Computed values

gas-phase dissociative ionization e⁻ + Ru(cod)(CO) → Ru(CO) + cod⁺ + 2 e⁻, cod: 1,5-cyclooctadiene / B2GP-PLYP-D3(BJ)//ωB97X-D3(BJ) (remark: not checked against measurements) / E_th (thermochemical, 0 K): 11.70 eV
the gas-phase dissociative ionization e⁻ + SiBr3 → SiBr2⁺ + Br + 2 e⁻ / B2GP-PLYP-D3(BJ)//ωB97X-D3(BJ) (remark: not checked against measurements) / E_th (thermochemical, 0 K): 11.35 eV
gas-phase dissociative electron attachment e⁻ + AlCpH2 → AlH2 + Cp⁻ / CCSD(T)//ωB97X-D3(BJ) (remark: not checked against measurements) / E_th (thermochemical, 0 K): 1.60 eV
gas-phase dissociative ionization e⁻ + B(OEt) → B + OEt⁺ (rearranged) + 2 e⁻ / PBE0-D3(BJ)//ωB97X-D3(BJ) (remark: not checked against measurements) / E_th (thermochemical, 0 K): 12.49 eV
dissociative ionization of gaseous SiH2(NH2) by electron impact to give SiH2 + NH2⁺ + 2 e⁻ / CCSD(T)//ωB97X-D3(BJ) (remark: not checked against measurements) / E_th (thermochemical, 0 K): 14.53 eV
reaction Pt(OH)(g) + e⁻ → Pt⁻(g) + OH(g) / B2GP-PLYP-D3(BJ)//ωB97X-D3(BJ) (remark: not checked against measurements) / E_th (thermochemical, 0 K): 1.01 eV
SiCl2(NiPr2)⁺ formation from gas-phase SiCl3(NiPr2) (e⁻ + SiCl3(NiPr2) → SiCl2(NiPr2)⁺ + Cl + 2e⁻) / B2GP-PLYP-D3(BJ)//ωB97X-D3(BJ) (remark: not checked against measurements) / E_th (thermochemical, 0 K): 11.00 eV
the gas-phase dissociative electron attachment e⁻ + MeSH → SMe⁻ + H, parent molecule: methanethiol / ωB97M-V//ωB97X-D3(BJ) (remark: not checked against measurements) / E_th (thermochemical, 0 K): 1.86 eV
RhOBr⁻ + Br dissociation channel of electron attachment to an isolated RhOBr2 molecule / r2SCAN-D4//ωB97X-D3(BJ) (remark: not checked against measurements) / E_th (thermochemical, 0 K): 0.01 eV
the gas-phase dissociative ionization e⁻ + Ru(CO)2(PF3) → Ru(CO)2⁺ + PF3 + 2 e⁻ / B2GP-PLYP-D3(BJ)//ωB97X-D3(BJ) (remark: not checked against measurements) / E_th (thermochemical, 0 K): 9.52 eV
gas-phase dissociative electron attachment e⁻ + Al(SiMe3)Cl → AlCl + SiMe3⁻ / B2GP-PLYP-D3(BJ)//ωB97X-D3(BJ) (remark: not checked against measurements) / E_th (thermochemical, 0 K): 0.33 eV
the gas-phase ion-pair formation e⁻ + BH(NH2)2 → B(NH2)2⁺ + H⁻ + e⁻ / PBE0-D3(BJ)//ωB97X-D3(BJ) (remark: not checked against measurements) / E_th (thermochemical, 0 K): 9.67 eV
the gas-phase dissociative electron attachment e⁻ + Zn(NH2)2 → Zn(NH2)⁻ + NH2 / PBE0-D3(BJ)//ωB97X-D3(BJ) (remark: not checked against measurements) / E_th (thermochemical, 0 K): 2.36 eV
gas-phase ion-pair formation e⁻ + TaCl4(dmp) → TaCl4⁻ + dmp⁺ (rearranged) + e⁻, dmp: 3-dimethylaminopropyl / ωB97M-V//ωB97X-D3(BJ) (remark: not checked against measurements; a ground state's spin is unsure) / E_th (thermochemical, 0 K): 6.22 eV
InI⁺ formation from gas-phase InClI (e⁻ + InClI → InI⁺ + Cl + 2e⁻) / PBE0-D3(BJ)//ωB97X-D3(BJ) (remark: not checked against measurements) / E_th (thermochemical, 0 K): 10.79 eV
loss of F⁻ from POF2 on gas-phase electron attachment to leave neutral POF / PBE0-D3(BJ)//ωB97X-D3(BJ) (remark: not checked against measurements) / E_th (thermochemical, 0 K): 0.10 eV
loss of F⁻ from SbHF2 on gas-phase electron attachment to leave neutral SbHF / ωB97M-V//ωB97X-D3(BJ) (remark: not checked against measurements) / E_th (thermochemical, 0 K): 1.27 eV
the gas-phase dissociative ionization e⁻ + BO(OH) → BO + OH⁺ + 2 e⁻ / B2GP-PLYP-D3(BJ)//ωB97X-D3(BJ) (remark: not checked against measurements) / E_th (thermochemical, 0 K): 19.02 eV
electron-induced dipolar dissociation of gaseous OsBr2 into Br⁻ and OsBr⁺ / ωB97M-V//ωB97X-D3(BJ) (remark: not checked against measurements) / E_th (thermochemical, 0 K): 8.80 eV
the gas-phase dissociative ionization e⁻ + SiF3(NHMe) → SiF3⁺ + NHMe + 2 e⁻ / r2SCAN-D4//ωB97X-D3(BJ) (remark: not checked against measurements) / E_th (thermochemical, 0 K): 13.71 eV
gas-phase dissociative electron attachment e⁻ + CH2C≡CH → C2H + CH2⁻, parent molecule: propargyl radical / ωB97M-V//ωB97X-D3(BJ) (remark: not checked against measurements) / E_th (thermochemical, 0 K): 5.79 eV
process BrNO(g) + e⁻ → NO(g) + Br⁺(g) + 2e⁻ / PBE0-D3(BJ)//ωB97X-D3(BJ) (remark: not checked against measurements) / E_th (thermochemical, 0 K): 12.99 eV
Rh(NH2)⁻ + F dissociation channel of electron attachment to an isolated RhF(NH2) molecule / PBE0-D3(BJ)//ωB97X-D3(BJ) (remark: not checked against measurements; a ground state's spin is unsure) / E_th (thermochemical, 0 K): 3.47 eV
TeOF⁻ + F dissociation channel of electron attachment to an isolated TeOF2 molecule / CCSD(T)//ωB97X-D3(BJ) (remark: not checked against measurements) / E_th (thermochemical, 0 K): 2.23 eV
electron-induced heterolytic cleavage of gas-phase CdBr into the Cd cation and the Br anion / PBE0-D3(BJ)//ωB97X-D3(BJ) (remark: not checked against measurements) / E_th (thermochemical, 0 K): 7.11 eV
the gas-phase dissociative ionization e⁻ + Ni(C2Me2)(CO)3 → Ni(CO)3 + MeC≡CMe⁺ + 2 e⁻, C2Me2: 2-butyne / ωB97M-V//ωB97X-D3(BJ) (remark: not checked against measurements; the double hybrid and the other functionals disagree) / E_th (thermochemical, 0 K): 9.75 eV
process e⁻ + WCl(NH2) → WCl⁻ + NH2 (DEA, gas phase) / ωB97M-V//ωB97X-D3(BJ) (remark: not checked against measurements; a ground state's spin is unsure) / E_th (thermochemical, 0 K): 2.51 eV
dissociative electron capture by MgBr to give Mg + Br⁻ in the gas phase / B2GP-PLYP-D3(BJ)//ωB97X-D3(BJ) (remark: not checked against measurements) / E_th (thermochemical, 0 K): -0.57 eV
gas-phase dissociative ionization e⁻ + HfH(NMe2) → HfH⁺ + NMe2 + 2 e⁻ / CCSD(T)//ωB97X-D3(BJ) (remark: not checked against measurements; the spin-orbit correction may lower a closed shell slightly too much) / E_th (thermochemical, 0 K): 11.03 eV
gas-phase dissociative ionization e⁻ + SnMe(OMe) → Sn(OMe) + CH3⁺ + 2 e⁻ / CCSD(T)//ωB97X-D3(BJ) (remark: not checked against measurements) / E_th (thermochemical, 0 K): 12.30 eV
gas-phase dissociative ionization e⁻ + AlCl(OMe) → AlCl + OCH3⁺ (rearranged) + 2 e⁻ / CCSD(T)//ωB97X-D3(BJ) (remark: not checked against measurements) / E_th (thermochemical, 0 K): 9.99 eV
the gas-phase ion-pair formation e⁻ + InCl(NH2)2 → InCl(NH2)⁺ + NH2⁻ + e⁻ / r2SCAN-D4//ωB97X-D3(BJ) (remark: not checked against measurements) / E_th (thermochemical, 0 K): 9.74 eV